{"formula": "BiNaO2", "sg": "P21/m, monoclinic", "xc": "r2SCAN", "remark": "doubtful: it includes the strain energy of another functional's geometry", "formation enthalpy [eV atom⁻¹]": -1.37}
{"formula": "CrMn2O8Zn2", "sg": "Pmn21, orthorhombic", "xc": "PBE+U", "formation enthalpy [eV atom⁻¹]": -1.88}
{"formula": "MgOP4Y4", "sg": "P-43m, cubic", "xc": "PBEsol", "formation enthalpy [eV atom⁻¹]": -1.47}
{"formula": "Ba2O6RuSn", "sg": "P4/mmm, tetragonal", "xc": "LDA", "remark": "doubtful: it includes the strain energy of another functional's geometry", "formation enthalpy [eV atom⁻¹]": -2.42}
{"formula": "Au2InSb", "sg": "P21/m, monoclinic", "xc": "r2SCAN", "remark": "doubtful: it includes the strain energy of another functional's geometry", "formation enthalpy [eV atom⁻¹]": -0.12}
{"formula": "ordered PbCl0.4Br1.6", "sg": "P4/n, tetragonal", "xc": "PBEsol", "formation enthalpy [eV atom⁻¹]": -1.08}
{"formula": "C12LiMg", "sg": "P6/mmm, hexagonal", "xc": "LDA", "remark": "doubtful: it includes the strain energy of another functional's geometry", "formation enthalpy [eV atom⁻¹]": 0.08}
{"formula": "AlIn2N4Y", "sg": "I-42m, tetragonal", "xc": "PET-MAD-S 1.6 (machine-learned potential)", "formation enthalpy [eV atom⁻¹]": -0.83}
{"formula": "Cu2SSe", "sg": "P3m1", "xc": "PBEsol", "formation enthalpy [eV atom⁻¹]": -0.17}
{"formula": "GeHf4O16SiTi2", "sg": "P-4m2, tetragonal", "xc": "MACE-MPA-0+D3(BJ) (machine-learned potential)", "formation enthalpy [eV atom⁻¹]": -3.26}
{"formula": "Cr3Si", "sg": "Fm-3m", "xc": "vdW-DF2", "remark": "doubtful: it includes the strain energy of another functional's geometry", "formation enthalpy [eV atom⁻¹]": 0.12, "experiment": "Cr3Si (Pm-3n): formation enthalpy -138 kJ/mol (298 K)"}
{"formula": "Ag3Cu3Sn2", "sg": "Amm2, orthorhombic", "xc": "LDA", "remark": "doubtful: it includes the strain energy of another functional's geometry", "formation enthalpy [eV atom⁻¹]": 0.04}